crystal, symmetry, system, theory, remark, result
CsAgCl3, I4/mmm, "neutral missing Cl atom (5-fold site), 40-atom cell", r2SCAN+SOC, -, electronic DOS in a window of about ±0.4 eV centered on the Fermi energy 0.238 states/eV per atom
TaSn2S3Se3, P3m1, "substitutional Te on the Se site (site 1 of 3), 1 in 12", r2SCAN+rVV10+SOC, doubtful: it includes the strain energy of another functional's geometry, ΔE_sub 0.87 eV
Ni3Ge2, R-3m, "(0001) surface, 6.1 Å film", TASK, -, work function φ 4.46 eV
VIr5, Cmmm, "(100) surface, 7.6 Å film", r2SCAN+SOC, -, work function φ 5.25 eV
TiNb2Mo, Fm-3m, "(110) surface, 6.8 Å film", SG4, doubtful: it includes the strain energy of another functional's geometry, surface energy γ 2.47 J m⁻²
AuCu3-type UPb3, -, "neutral missing U atom, 32-atom cell, U-rich", SevenNet-l3i5 (machine-learned potential), not the ground state, ΔEf -0.30 eV
Co2Si3, P-3m1, "(0001) surface, 9.3 Å film", PBEsol, "doubtful: a missing or small moment may come from starting with too little spin, or none", surface energy γ 1.77 J m⁻²
MgTi2Pt2CuZn2, P-4m2, "neutral antisite Cu on the Ti sublattice, 32-atom cell", HSE06, -, electronic DOS in a window of about ±0.4 eV centered on the Fermi energy 0.411 states/eV per atom